Simulation summary

crystal	case	theory	remark	O 1s core ionization energy (relative to the vacuum level of the surface with no adsorbate, calibrated using one experimental peak) [eV]	E_B(O 1s) − E_B(substrate O 1s) [eV]
pristine (001) facet of m-HfO2	surface O atom (bonded to 2 Hf, and to Hf of the adsorbate; level with the adsorbate-free surface's top heavy atom; one of 2 alike) beside intact adsorbed Hf(NMe2)4, coverage 0.95 × 10¹⁴ cm⁻²	PBEsol ΔSCF on r2SCAN+rVV10 geometries	its lab check passed, but had no case like this; the surface is metastable, as it has a lower form; partly dissociated, with a bond stretched by over 18%; includes a rearrangement of the slab	535.75	-0.43
α-cristobalite SiO2 (101) with silanol number α_OH = 4.9 nm⁻² (single silanols)	surface O atom (bonded to Si, and to B of the adsorbate; 0.1 Å below the adsorbate-free surface's top heavy atom; one of 2 alike) beside the adsorbed product of the step O-H* + O-BCl2* → (O)2BCl* + HCl (earlier: BCl3 binds at O-H and loses Cl as HCl), coverage 0.61 × 10¹⁴ cm⁻²	PBEsol ΔSCF on r2SCAN+rVV10 geometries	its lab check passed, but had no case like this; the product may have lower forms	538.41	0.47